Computed values

crystal & system & functional & remark & I_IR per cell (E ⊥ surface) [km/mol] \\
\hline
α-cristobalite SiO2(101) with 4.9 single silanols per nm² & band of the rock of CH3 bonded to Si (mixed with the antisymmetric Si-C stretch of CH3 bonded to Si; the 2nd highest in wavenumber of 3 such; 2 modes per cell) at the reacting site before the step O-SiMe3* + HfCl4 → O-HfCl3* + SiMe3Cl (earlier: SiMe3(NMe2) binds at O-H and loses NMe2 as HNMe2), 1.6 nm² cell & GGA-PBEsol & not checked against measurements & 0.2 \\